Simulation summary

AuGe (No. 70) by r2SCAN meta-GGA → computed E_gap 0.0 eV
RbNaTe (No. 129) by HSE06 hybrid DFT → computed E_gap 2.8 eV